Fe5Pd (P-3m1)
functional: r²SCAN
remark: not the ground state
magnetic moment per atom: 2.38 μB/atom

Lu2IrNi (Fm-3m), on the lattice of Dy2IrNi
functional: revPBE
magnetic moment per atom: 0.00 μB/atom

CuNiGaF6 (P321)
functional: PBE+U
magnetic moment per atom: 0.22 μB/atom

cubic CrN
functional: PW91
remark: not the ground state
magnetic moment per atom: 1.33 μB/atom